Relaxed structures from a DFT study of PH3 adsorbed on Ge(110), with one H on each top Ge atom

They can include metastable forms and reference structures, such as a clean host or a free molecule. Learned potentials proposed many of the starting structures, and made any amorphous part.

A slab (Ge60H27P), relaxed in r2SCAN+rVV10 with the first 24 atoms held:
88
Lattice="11.9997 0 0 0 11.3135 0 0 0 27" pbc="T T F"
H 2 0.518 5
H 6 0.518 5
H 10 0.518 5
H 0 3.724 5
H 4 3.724 5
H 8 3.724 5
H 2 6.175 5
H 6 6.175 5
H 10 6.175 5
H 0 9.381 5
H 4 9.381 5
H 8 9.381 5
Ge 2 1.414 6.253
Ge 6 1.414 6.253
Ge 10 1.414 6.253
Ge 0 2.828 6.253
Ge 4 2.828 6.253
Ge 8 2.828 6.253
Ge 2 7.071 6.253
Ge 6 7.071 6.253
Ge 10 7.071 6.253
Ge 0 8.485 6.253
Ge 4 8.485 6.253
Ge 8 8.485 6.253
Ge 2 -0.001 8.233
Ge 0 4.244 8.232
Ge 4 4.243 8.233
Ge 8 4.244 8.231
Ge 2 5.657 8.233
Ge 6 5.657 8.233
Ge 10 5.656 8.233
Ge 0 9.9 8.233
Ge 4 9.9 8.233
Ge 8 9.9 8.233
Ge 6 11.312 8.233
Ge 10 11.312 8.232
Ge 2 1.412 10.226
Ge 6 1.413 10.225
Ge 10.001 1.413 10.223
Ge 0 2.828 10.223
Ge 4 2.828 10.225
Ge 8 2.827 10.219
Ge 1.999 7.07 10.226
Ge 6 7.071 10.225
Ge 10 7.07 10.226
Ge -0.001 8.488 10.227
Ge 4 8.486 10.225
Ge 8.001 8.487 10.227
Ge 1.999 0 12.22
Ge 10 0.01 12.223
Ge 0 4.237 12.219
Ge 4 4.242 12.218
Ge 8.001 4.242 12.209
Ge 1.998 5.654 12.218
Ge 6 5.655 12.217
Ge 10.002 5.654 12.217
Ge 3.999 9.899 12.219
Ge 8.004 9.902 12.22
Ge 11.997 9.902 12.221
Ge 6 11.311 12.219
Ge 1.998 1.43 14.192
Ge 5.999 1.43 14.189
Ge 10.002 1.437 14.203
Ge 0.003 2.819 14.2
Ge 3.999 2.813 14.191
Ge 7.997 2.816 14.182
Ge 1.999 7.085 14.19
Ge 6.001 7.085 14.189
Ge 10 7.081 14.191
Ge 4 8.468 14.19
Ge 8.002 8.469 14.19
Ge 11.998 8.469 14.191
H 2.002 0.532 15.445
H 6.005 0.536 15.445
H 9.993 0.519 15.439
H 0.016 3.727 15.442
H 4.001 3.71 15.444
H 7.974 3.738 15.417
H 1.999 6.19 15.444
H 6.002 6.19 15.443
H 9.999 6.183 15.444
H 4.001 9.364 15.444
H 8.002 9.363 15.446
H 11.997 9.363 15.446
H 8.328 2.041 17.718
P 9.481 2.859 17.846
H 8.721 4.019 18.143
H 9.66 2.529 19.215

A slab (Ge60H27P), relaxed in r2SCAN+rVV10 with the first 24 atoms held:
88
Lattice="11.9997 0 0 0 11.3135 0 0 0 27" pbc="T T F"
H 2 0.518 5
H 6 0.518 5
H 10 0.518 5
H 0 3.724 5
H 4 3.724 5
H 8 3.724 5
H 2 6.175 5
H 6 6.175 5
H 10 6.175 5
H 0 9.381 5
H 4 9.381 5
H 8 9.381 5
Ge 2 1.414 6.253
Ge 6 1.414 6.253
Ge 10 1.414 6.253
Ge 0 2.828 6.253
Ge 4 2.828 6.253
Ge 8 2.828 6.253
Ge 2 7.071 6.253
Ge 6 7.071 6.253
Ge 10 7.071 6.253
Ge 0 8.485 6.253
Ge 4 8.485 6.253
Ge 8 8.485 6.253
Ge 2 0 8.233
Ge 6 0 8.233
Ge 10 0 8.233
Ge 0 4.243 8.233
Ge 4 4.243 8.233
Ge 8 4.243 8.233
Ge 2 5.656 8.233
Ge 6 5.655 8.232
Ge 10 5.655 8.233
Ge 0 9.9 8.233
Ge 4 9.9 8.232
Ge 8 9.901 8.231
Ge 2.001 1.414 10.226
Ge 6 1.414 10.225
Ge 9.999 1.415 10.226
Ge 0.001 2.829 10.225
Ge 4.001 2.832 10.227
Ge 7.999 2.831 10.227
Ge 2 7.069 10.225
Ge 5.999 7.07 10.224
Ge 10 7.07 10.225
Ge 0 8.485 10.225
Ge 4 8.485 10.223
Ge 8 8.484 10.219
Ge 9.999 -0.001 12.217
Ge 0.001 4.243 12.219
Ge 4.004 4.247 12.221
Ge 7.995 4.247 12.22
Ge 2.001 5.657 12.22
Ge 6 5.67 12.226
Ge 9.999 5.655 12.219
Ge 0 9.9 12.218
Ge 4 9.895 12.218
Ge 7.999 9.899 12.209
Ge 2.002 11.312 12.218
Ge 5.998 11.311 12.216
Ge 2.001 1.429 14.19
Ge 6 1.426 14.189
Ge 9.998 1.429 14.189
Ge 0 2.812 14.19
Ge 4.001 2.813 14.19
Ge 7.998 2.813 14.19
Ge 2.002 7.088 14.192
Ge 5.999 7.096 14.208
Ge 10.001 7.088 14.189
Ge 0.002 8.471 14.191
Ge 3.997 8.477 14.199
Ge 8.004 8.474 14.183
H 2.002 0.534 15.444
H 6 0.527 15.442
H 9.996 0.534 15.444
H -0.001 3.708 15.444
H 4.003 3.707 15.446
H 7.997 3.706 15.446
H 1.998 6.19 15.445
H 6.008 6.181 15.445
H 9.996 6.194 15.445
H -0.001 9.367 15.444
H 3.979 9.39 15.437
H 8.03 9.399 15.416
P 6.411 8.73 17.82
H 6.899 10.06 17.887
H 7.703 8.165 17.974
H 6.133 8.675 19.212

A slab (Ge60H27P), relaxed in r2SCAN+rVV10 with the first 24 atoms held:
88
Lattice="11.9997 0 0 0 11.3135 0 0 0 27" pbc="T T F"
H 2 0.518 5
H 6 0.518 5
H 10 0.518 5
H 0 3.724 5
H 4 3.724 5
H 8 3.724 5
H 2 6.175 5
H 6 6.175 5
H 10 6.175 5
H 0 9.381 5
H 4 9.381 5
H 8 9.381 5
Ge 2 1.414 6.253
Ge 6 1.414 6.253
Ge 10 1.414 6.253
Ge 0 2.828 6.253
Ge 4 2.828 6.253
Ge 8 2.828 6.253
Ge 2 7.071 6.253
Ge 6 7.071 6.253
Ge 10 7.071 6.253
Ge 0 8.485 6.253
Ge 4 8.485 6.253
Ge 8 8.485 6.253
Ge 2 -0.001 8.233
Ge 0 4.243 8.233
Ge 4 4.243 8.232
Ge 8 4.244 8.231
Ge 2 5.656 8.233
Ge 6 5.656 8.233
Ge 10 5.656 8.233
Ge 0 9.9 8.233
Ge 4 9.9 8.233
Ge 8 9.9 8.233
Ge 6 11.312 8.233
Ge 10 11.312 8.233
Ge 2 1.412 10.225
Ge 6 1.413 10.225
Ge 10 1.413 10.225
Ge 0 2.828 10.225
Ge 4 2.829 10.224
Ge 8 2.828 10.221
Ge 2 7.071 10.225
Ge 5.999 7.07 10.225
Ge 9.999 7.071 10.225
Ge 0 8.486 10.224
Ge 4 8.487 10.226
Ge 7.999 8.487 10.226
Ge 6 0.003 12.222
Ge 0 4.243 12.218
Ge 4 4.242 12.216
Ge 7.999 4.244 12.21
Ge 2 5.656 12.218
Ge 5.999 5.657 12.218
Ge 10 5.656 12.217
Ge 0 9.898 12.219
Ge 4.001 9.899 12.221
Ge 7.998 9.899 12.221
Ge 2 11.311 12.219
Ge 10 11.311 12.218
Ge 2.001 1.429 14.189
Ge 5.998 1.439 14.194
Ge 10.001 1.429 14.188
Ge 0.001 2.812 14.19
Ge 3.995 2.82 14.193
Ge 8.004 2.816 14.181
Ge 2.001 7.085 14.191
Ge 6 7.079 14.195
Ge 9.998 7.085 14.19
Ge 0 8.467 14.19
Ge 4.002 8.466 14.192
Ge 7.997 8.467 14.191
H 2 0.533 15.443
H 6.002 0.537 15.444
H 9.995 0.536 15.445
H -0.001 3.708 15.444
H 3.987 3.719 15.441
H 8.018 3.73 15.423
H 2 6.187 15.444
H 6.001 6.177 15.444
H 9.998 6.187 15.443
H -0.001 9.365 15.443
H 4.001 9.363 15.445
H 7.999 9.364 15.445
H 6.517 2.333 17.474
P 6.327 3.687 17.855
H 7.686 3.85 18.229
H 5.927 3.339 19.173
